First-principles data

Task: estimate the r2SCAN+D3(BJ) result for TiSn2S2TeSe3 (Cm) (remark: doubtful).
Answer: enthalpy of mixing ΔH_mix from the C2/m end members TiSn2S2Se4 and TiSn2S2Te4 2.297 meV/atom